Simulation summary

Cd1 Hg1 Te4 Zn2 in R3m, silver-on-zinc substitution (site 2 of 2), 1 in 8 by GGA-PBEsol → substitution energy E_sub 1.0 eV
In3AlSe6 in Cm, Sn substituting for In (4-fold site), 1 in 12 by rVV10 (remark: doubtful) → substitution energy E_sub 0.3 eV
Rb2AgBiCl6 in I4/m, Se substituting for Cl (4-fold site), 1 in 18 by DFT-LDA (remark: doubtful: it includes the strain energy of another functional's geometry) → substitution energy E_sub 2.4 eV
ordered Zr0.5Ti1.5C in P-3m1, phosphorus-on-carbon substitution (next to 6 Ti), 1 in 12 by r²SCAN+D3(BJ)-ATM → substitution energy E_sub -0.1 eV
Al8 Ni1 Sc2 in P4/mmm, lutetium-on-scandium substitution, 1 in 8 by r²SCAN+SOC → substitution energy E_sub 0.2 eV
C1 Ge5 Si3 Sn3 in Cm, bismuth-on-germanium substitution (site 1 of 5), 1 in 15 by DFT-LDA (remark: doubtful: it includes the strain energy of another functional's geometry) → substitution energy E_sub 1.4 eV
In2 N1 P1 in Cm, selenium-on-phosphorus substitution (site 3 of 3), 1 in 9 by HSE → substitution energy E_sub -0.4 eV
La2 Ni3 Ru1 Si4 in P-4m2, copper-on-ruthenium substitution, 1 in 4 by BEEF-vdW (remark: doubtful: it includes the strain energy of another functional's geometry) → substitution energy E_sub 1.0 eV
Hf1 Mn1 in Fd-3m, titanium-on-hafnium substitution, 1 in 12 by r²SCAN+rVV10 (remark: doubtful: it includes the strain energy of another functional's geometry) → substitution energy E_sub -1.2 eV
In5 Pt1 Y3 in P31m, mercury-on-indium substitution (9-fold site), 1 in 15 by HSE → substitution energy E_sub -0.1 eV
enargite-type Cu3SbS4, lithium-on-copper substitution (site 1 of 2), 1 in 12 by HSE → substitution energy E_sub -1.7 eV
Al1 Sc1 Zr1 in I4mm, tantalum-on-zirconium substitution, 1 in 9 by rMS-RPBEl (remark: doubtful: it includes the strain energy of another functional's geometry) → substitution energy E_sub 0.8 eV
Co2 Si2 Zr1 in I4/mmm, bismuth-on-zirconium substitution, 1 in 5 by r²SCAN → substitution energy E_sub 5.1 eV
Na2 Pt1 Te2 in Cmc2_1, arsenic-on-tellurium substitution (5-fold site), 1 in 12 by r²SCAN → substitution energy E_sub 1.1 eV
Cu2 Ge1 S2 Te2 Zn1 in Fmm2, silicon-on-germanium substitution, 1 in 4 by r²SCAN → substitution energy E_sub -0.4 eV
Ta1 Te2, vanadium-on-tantalum substitution in a sheet, 1 in 12 by mBEEF (remark: doubtful: it includes the strain energy of another functional's geometry) → substitution energy E_sub -1.0 eV
Ga8 Ru3 Y3 in C2/m, iron-on-ruthenium substitution (4-fold site), 1 in 6 by r²SCAN → substitution energy E_sub 0.6 eV
C15 TiCo2, calcium-on-cobalt substitution, 1 in 16 by GGA-PBEsol → substitution energy E_sub 4.1 eV
B1 Cu2 Pd6 in Fm-3m, nickel-on-palladium substitution, 1 in 24 by r²SCAN → substitution energy E_sub 0.5 eV
Sc1 Y2 Zn1 in P4mm, zirconium-on-yttrium substitution (next to 1 Sc, 8 Y and 4 Zn), 1 in 16 by GGA-PBEsol → substitution energy E_sub 0.4 eV
Cu1 F1 S1 Sr1 in P4/nmm, selenium-on-fluorine substitution, 1 in 8 by GGA-PBEsol → substitution energy E_sub 7.1 eV
ordered As2S1.5Te1.5, selenium-on-tellurium substitution (6-fold site) in a sheet, 1 in 6 by r²SCAN+D3(BJ) (remark: doubtful: it includes the strain energy of another functional's geometry) → substitution energy E_sub -0.4 eV
Ba1 Ir4 Si4 in I4/m, antimony-on-silicon substitution, 1 in 12 by MS-PBEl (remark: doubtful: it includes the strain energy of another functional's geometry) → substitution energy E_sub 1.9 eV
Al2 Pd1 in Fm-3m, lithium-on-aluminum substitution, 1 in 32 by r²SCAN+D3(BJ)-ATM+SOC (remark: doubtful) → substitution energy E_sub 0.9 eV
1T-PtSe2, iridium-on-platinum substitution, 1 in 18 by DFT-LDA (remark: doubtful: it includes the strain energy of another functional's geometry) → substitution energy E_sub 0.0 eV
Al1 O4 W1 in C2/m, rhodium-on-aluminum substitution, 1 in 6 by HSE (remark: doubtful: it includes the strain energy of another functional's geometry) → substitution energy E_sub 5.6 eV
C8 Mo1 Si7 in I-4m2, boron-on-silicon substitution (site 1 of 2), 1 in 14 by SevenNet-0 (machine-learned potential) → substitution energy E_sub 1.5 eV
O8 P2 W1 in C2/m, silicon-on-phosphorus substitution (site 2 of 2), 1 in 8 by DFT-LDA (remark: doubtful: it includes the strain energy of another functional's geometry) → substitution energy E_sub 0.2 eV
CrTi2NbN4 in P2/m, Mo substituting for Nb, 1 in 4 by r²SCAN+rVV10 (remark: doubtful: it includes the strain energy of another functional's geometry) → substitution energy E_sub 1.4 eV
Hf1 Nb2 P1 in Cmcm, molybdenum-on-hafnium substitution, 1 in 6 by GGA-PBEsol → substitution energy E_sub 1.5 eV
Ru1 Ta6 V1 in I4/mmm, tin-on-vanadium substitution, 1 in 4 by r²SCAN → substitution energy E_sub 1.0 eV
Pb2TiNbO6 in Fm-3m, Bi substituting for Pb, 1 in 8 by GGA-PBEsol → substitution energy E_sub 2.0 eV